- rhombohedral InSbO3 [R3m], at 1.5 GPa: r2SCAN+D3(BJ)-ATM+SOC cell volume per atom 15.3 Å^3/atom
- In3GaSe4 [R3m]: r2SCAN+D3(BJ) (remark: without LO-TO splitting) ω_max(Γ) 262 cm-1
- rhombohedral Cd4SSeTe2 [R3m]: r2SCAN0 computed band gap 1.76 eV
- monoclinic MgPbCdCuTe4 [P2/m]: r2SCAN (remark: without LO-TO splitting) ω_max(Γ) 298 cm-1
- monoclinic Ga3AlPN3 [Pm], +1.6% uniaxial strain along [100]: PBEsol total energy per atom referenced to zero strain 2.847 meV/atom, uniaxial stress (tension positive) 4.373 GPa
- monoclinic In3GaNAs3 [Cm]: HSE06 density of states within about 0.4 eV of the Fermi energy 0.069 states/eV per atom
- trigonal CaTlO6Br [P312], on the lattice of CaTlO6I: RS-DDH+SOC computed E_g (direct) 2.949 eV
- tetragonal PtNi4 [I4/m]: BLYP density of states within about 0.2 eV of the Fermi energy 1.483 states/eV per atom, spin polarization P close to the Fermi level -74.42 %, maximum spin magnetic moment on a single atom 0.627 μB